Simulation summary

MACE-MPA-0+D3(BJ) (machine-learned potential) gives ZrPtS4 (P3m1) a lowest zone-center optical phonon frequency (negative if imaginary) of 22.10 1/cm.
DFT-PBE predicts that Sr3CdNb2O9 (P-3m1) has a lowest zone-center optical phonon frequency (negative if imaginary) of -158.6 1/cm.
DFT-PBEsol gives wurtzite InP (P63mc) a lowest zone-center optical phonon frequency (negative if imaginary) of 51.97 1/cm.
PET-MAD-S 1.6 (machine-learned potential) predicts that β-molybdenum digermanide (biaxial ε∥ = -1%, (001) plane) has a lowest zone-center optical phonon frequency (negative if imaginary) of 189.5 1/cm.